According to BLYP, AsIn6N4P (P3m1) (under biaxial strain of -2% in the (0001) plane) has a computed band gap of 0.0 eV.